At the PBE+D3 level, the point defect V_Mg× in parascandolaite (KMgF₃) (40 atoms per supercell) shows a total spin magnetic moment of the cell of 1.996 μB and a highest spin moment of any atom of 0.216 μB. At the DFT-PBE level, W₂MoCrN₄ (P3m1) (remark: doubtful) shows a density of states within about 0.4 eV of the Fermi energy of 0.505 states/eV per atom. At the DFT-PBE level, the point defect Oᵢ× in ordered Sc₀.₈In₀.₂N (C2/m) (30-atom cell, chemical potentials of the pure elements) (remark: doubtful: it includes the strain energy of another functional's geometry) shows a formation energy E_f of 1.41 eV. At the DFT-PBE level, the (110) surface of rock-salt SrO (Fm-3m) (9.0 Å film) shows an ionization potential (IP) of 3.00 eV.